Calculated properties

Crystal & Space group & System & Method & out-of-plane strain normal to (001) [%] \\
\hline
copper aluminium diselenide (CuAlSe$_{2}$) & P4$_{2}$/m & +0.75% (001) biaxial strain & HSE06 & -0.055 \\
Nb$_{2}$RhV & P4/mmm & +1.5% (001) biaxial strain & r²SCAN & -1.399 \\
GeRu$_{2}$SiY & I4mm & +3% (001) biaxial strain & r²SCAN & -2.366 \\
In4GaAs4Sb & I-4m2 & -0.75% biaxial strain in the (001) plane & r²SCAN & 0.784 \\
AlCaGa$_{2}$Zn & I-4m2 & +1.5% (001) biaxial strain & r²SCAN & -0.634 \\
GeLi$_{2}$RaSe$_{4}$ & I-42m & +1.6% (001) biaxial strain & HSE06 & -1.585 \\
BaNi$_{2}$P$_{2}$ & I4/mmm & +3.6% (001) biaxial strain & PBEsol & -4.009 \\
InN$_{4}$Sc$_{2}$Y & I-4m2 & -2.4% (001) biaxial strain & r²SCAN & 1.762 \\